{"compound": "orthorhombic AgCu2", "space_group": "No. 63", "method": "HISS", "DOS within ~0.4 eV of EF [states/eV per atom]": 0.223}
{"compound": "monoclinic TaWAs2", "space_group": "No. 14", "system": "SL with (m, n) = (2, 2)", "method": "rSCAN", "DOS within ~0.4 eV of EF [states/eV per atom]": 0.391}
{"compound": "tetragonal Zr2WSi2", "space_group": "No. 127", "method": "DFT-PBEsol", "DOS within ~0.4 eV of EF [states/eV per atom]": 0.379}
{"compound": "tetragonal Zr4Co3Ga", "space_group": "No. 123", "method": "DFT (LDA)", "DOS within ~0.4 eV of EF [states/eV per atom]": 1.028, "largest single-site spin moment (m_max) [μB]": 0.000}